First-principles data

When In$_{3}$AlP$_{2}$As$_{2}$ (P3m1) (-3% uniaxial deformation along [1-100]) is calculated with HSE06, the calculated bandgap is 0.99 eV.

When Ge$_{4}$S$_{3}$SeTe$_{4}$ (P3m1) is calculated with BEEF-vdW, the formation energy is -0.01 eV/atom.

We ran r2SCAN on YCuOTe (P4/nmm) (remark: doubtful) and found that its reciprocal of the direction-averaged inverse hole effective mass is 0.470 m₀.

When Sc6Bi2PS3 (C2/m) is calculated with r2SCAN, the DOS near E$_{F}$ (about ±0.4 eV) is 0.423 states/eV per atom.

We ran PBEsol on Cd4Zn4S5Se3 (R3m) and found that its formation energy is -0.65 eV/atom.

When Sr$_{2}$LaTaO$_{6}$ (R-3) is calculated with HSE06+BSE (remark: doubtful), the binding energy of the lowest Q = 0 exciton is 0.799 eV, the lowest dipole-allowed exciton energy is 4.881 eV and the n at 589 nm including e–h interaction is 2.132.

When BaCaAsF (P4/nmm) is calculated with SevenNet-l3i5+D3(BJ) (machine-learned potential), the formation energy is -2.16 eV/atom.

We ran HSE06 on Mg2Cd2Hg2TeS5 (C2) (+1.5% uniaxial strain along [010]) and found that its V/N is 26.3 Å^3/atom.